DFT results

| crystal | space group | case | functional | remark | theoretical bandgap energy [eV] | lab value |
|---|---|---|---|---|---|---|
| ordered CoSi0.25Ge0.75 | R3 | +2% biaxial strain in the (0001) plane | TPSS | - | 0.0 | - |
| ordered Zr1.5Ti0.5NbN3 | Pm | +2% uniaxial strain along [100] | PBE | - | 0.0 | - |
| CdMgSSe | P3m1 | +1.5% uniaxial strain along [1-100] | PBE+D4 | - | 1.2 | - |
| CoCuNb2 | P4/mmm | -3% uniaxial strain along [110], other dimensions held | PBE | - | 0.0 | - |
| rhombohedral barium titanate | - | +2% uniaxial strain along [0001], other dimensions held | HSE06 | - | 4.2 | unstrained BaTiO3 (tetragonal, P4mm): band gap = 3.3 eV |
| ordered Ge0.375Si0.625 | Amm2 | on the lattice of Pb3Si5 | PBEsol | - | 0.0 | - |
| Ca2O6SbTa | I4/m | at 4 GPa | HSE03 | - | 2.3 | - |
| GeSi3 | Pmc21 | +2.25% shear strain between [001] and [100] | MS2 | - | 0.6 | - |
| Ta2Mo4CN5 | P3m1 | +2% biaxial strain in the (0001) plane | PBE | - | 0.0 | - |
| K2Li8TaNbO10 | P1 | -0.8% biaxial strain in the (010) plane | HSE06 | - | 5.7 | - |
| GePbS2Se2 | - | free-standing 2D crystal | PBE | - | 0.0 | - |
| ordered GaAs0.8Sb0.2 | Cm | +4.5% uniaxial strain along [010], other dimensions held | PBE+D3 | doubtful: the gap is so narrow that the bands may be crossed or inverted | 0.1 | - |
| O6Pb3Se | Cmcm | at 3 GPa | rVV10 | - | 1.4 | - |
| ordered In0.5Al0.5Se0.5Te0.5 | P3m1 | - | HSE06@PBE | - | 1.0 | - |
| ordered Ge0.5Si2.5N4 | Pm | -1.5% biaxial strain in the (001) plane | PBE | - | 4.1 | - |
| ordered AlP0.5As0.5 | P3m1 | +1% biaxial strain in the (0001) plane | WC | - | 1.6 | - |
| C6Si5Ta | P3m1 | +1% biaxial strain in the (0001) plane | GFN1-xTB (tight binding) | - | 0.0 | - |
| ordered TiTa0.5Nb0.5N2 | P2/m | - | PBE | - | 0.0 | - |
| ordered Hf0.5Ti0.5SiC2 | P3m1 | +3% biaxial strain in the (0001) plane | B3LYP | - | 2.5 | - |
| ordered Hf1.5Ti1.5N2 | R32 | - | vdW-DF-cx | - | 0.0 | - |
| ScInSi2O7 | C2 | - | LDA | - | 3.3 | - |
| bismuth telluride | - | free-standing 2D crystal, +1% biaxial strain in its plane | HSE03 | - | 1.2 | - |
| Br6Na2Os | Fm-3m | - | HSEsol | - | 0.0 | - |
| Ni2SiO4 | Fd-3m | no spin | mBJ | - | 0.0 | - |
| PbS4Sn3 | R-3m | at 3 GPa | r2SCAN | - | 0.0 | - |
| AlN6Sc5 | C2/m | - | HSE06 | - | 1.1 | - |
| cubic sodium tetraselenophosphate | - | - | GW (G0W0 from PBE) | - | 2.4 | - |
| Al2As3Ga | I-4m2 | -1% uniaxial strain along [001] | HSE06@PBE | - | 2.0 | - |
| ordered In0.5Ga0.5Te | I4/mcm | +1.6% uniaxial strain along [001] | PBEsol | - | 0.0 | - |
| ordered Sn0.75Si0.25O2 | Immm | - | GW (G0W0 from PBE) | - | 3.3 | - |
| VWN2 | Pmm2 | at 2.5 GPa | PBEsol | - | 0.0 | - |
| SrHfO3 | Cmcm | -1% uniaxial strain along [100] | HSE06@PBE | - | 5.7 | unstrained SrHfO3 (cubic perovskite, Pm-3m): band gap = 6.1 eV |